Computed values

Sn at the Σ3 (111)[1-10] symmetric tilt grain boundary in bcc Mo, one solute atom per 0.69 nm² | r2SCAN (remark: not checked against measurements) | solute energy at the fracture surface, left in place after cleavage, relative to substitutional solution in bulk Mo (negative = segregates): -2.44 eV